Computed values

1. α-quartz SiO2(0001) with 9.7 geminal silanols per nm², Cl atom (bonded to Mo; one of 4 alike) of intact adsorbed MoOCl4, coverage 0.70 per nm²: PBEsol ΔSCF on r²SCAN+rVV10 geometries (remark: its lab check passed, but had no case like this) core-level Cl 2p3/2 binding energy (from the vacuum level of the adsorbate-free surface, calibrated to one measured line) 204.89 eV
2. Si(100)-(2×1), with one H on each dimer atom, Cl atom (bonded to Si of the surface) of reacted ClF3 (split into Cl (on Si) and 3 × F (on Si)), coverage 0.85 per nm²: PBEsol ΔSCF on r²SCAN+rVV10 geometries (remark: other products may be lower) core-level Cl 2p3/2 binding energy (from the vacuum level of the adsorbate-free surface, calibrated to one measured line) 203.79 eV
3. clean (111) surface of iridium, Cl atom (bonded to Ti, and to Ir of the surface; one of 3 alike) of intact adsorbed TiCl4, adsorption density 0.98 nm⁻²: r²SCAN ΔSCF on r²SCAN+rVV10 geometries (remark: its lab check passed, but had no case like this) core-level Cl 2p3/2 binding energy (from the Fermi level, calibrated to one measured line) 198.15 eV
4. bare Ru(0001), Cl atom (bonded to Si) of intact adsorbed SiCl4, coverage 0.99 per nm²: r²SCAN ΔSCF on r²SCAN+rVV10 geometries (remark: its lab check passed, but had no case like this; at best metastable, as a reacted form is lower; a charge-transfer final state, so the main line may lie higher) core-level Cl 2p3/2 binding energy (from the Fermi level, calibrated to one measured line) 200.82 eV
5. hydroxyl-covered monoclinic HfO2(-111) with OH densities of 2.3 nm⁻² (terminal) and 2.3 nm⁻² (bridging), Cl atom (in Cl5Si2; bonded to Si; one of 3 alike) of the adsorbed product of the step O-H* + Si2Cl6 → O-Si(SiCl3)Cl2* + HCl (SiCl3 = trichlorosilyl), adsorption density 0.76 nm⁻²: PBEsol ΔSCF on r²SCAN+rVV10 geometries (remark: its lab check passed, but had no case like this; the product may have lower forms) core-level Cl 2p3/2 binding energy (from the vacuum level of the adsorbate-free surface, calibrated to one measured line) 204.31 eV
6. bare NiAl(110) surface, Cl atom (bonded to 2 Ni and Al of the surface) of reacted ClF3 (split into Cl (on Al and Ni) and 3 × F (on Al)), adsorption density 1.08 nm⁻²: PBEsol ΔSCF on r²SCAN+rVV10 geometries (remark: its lab check passed, but had no case like this; other products may be lower) core-level Cl 2p3/2 binding energy (from the Fermi level, calibrated to one measured line) 199.06 eV
7. bare alpha-Al2O3 (0001), Cl atom (bonded to Al of the surface) of reacted SiH3Cl (split into SiH3 (on O) and Cl (on Al)), adsorption density 0.73 nm⁻²: r²SCAN ΔSCF on r²SCAN+rVV10 geometries (remark: its lab check passed, but had no case like this; other products may be lower) core-level Cl 2p3/2 binding energy (from the vacuum level of the adsorbate-free surface, calibrated to one measured line) 202.88 eV
8. clean NiSi(010) (Pnma setting, b the shortest axis), Cl atom (in Cl4Mo; bonded to Mo, and to 2 Ni of the surface) of reacted MoCl5 (split into Cl4Mo (on Ni and Si) and Cl (on Si)), adsorption density 0.89 nm⁻²: RPBE ΔSCF on r²SCAN+rVV10 geometries (remark: its lab check passed, but had no case like this; the thin slab distorts; the surface is metastable, as it has a lower form; other products may be lower) core-level Cl 2p3/2 binding energy (from the Fermi level, calibrated to one measured line) 198.47 eV
9. Mo(110) with one threefold-site O atom per two top-layer Mo atoms (2×1 periodicity), Cl atom (bonded to Hf, and to 2 Mo of the surface) of intact adsorbed HfCl4, adsorption density 0.89 nm⁻²: PBEsol ΔSCF on r²SCAN+rVV10 geometries (remark: its lab check passed, but had no case like this; at best metastable, as a reacted form is lower) core-level Cl 2p3/2 binding energy (from the Fermi level, calibrated to one measured line) 198.96 eV
10. (111)-oriented CoSi2 with a bare surface ending in the atomic planes Si, Co, Si, Cl atom (bonded to Zr; one of 2 alike) of intact adsorbed ZrCl4, adsorption density 0.91 nm⁻²: RPBE ΔSCF on r²SCAN+rVV10 geometries (remark: its lab check passed, but had no case like this; at best metastable, as a reacted form is lower) core-level Cl 2p3/2 binding energy (from the Fermi level, calibrated to one measured line) 198.13 eV
11. bare AlN(10-10) surface, Cl atom (in ClMoO2; bonded to Mo, and to Al of the surface) of reacted MoO2Cl2 (split into ClMoO2 (on Al and N) and Cl (on Al)), adsorption density 1.08 nm⁻²: HSE06 ΔSCF on r²SCAN+rVV10 geometries (remark: its lab check passed, but had no case like this; other products may be lower) core-level Cl 2p3/2 binding energy (from the vacuum level of the adsorbate-free surface, calibrated to one measured line) 203.59 eV